Simulation summary

amorphous InGaZnO4 quenched at 3 K/ps, O atom (neighbours Zn at 1.88 Å (which has 4 O), Ga at 1.91 Å (5 O), In at 2.09 Å (6 O)), defect-free, melt-quenched sample 3, broadened by 1 eV, energy scale aligned to the experimental peak of ZnO
functional: LAK with a full core hole on r2SCAN geometries
remark: not checked against measurements; a learned potential made the glass
absolute height of the 1st of 2 peaks in the oxygen K-edge absorption spectrum: 0.88 Mb
X-ray absorption cross-section σ at the 2nd of 2 O K-edge peaks: 1.02 Mb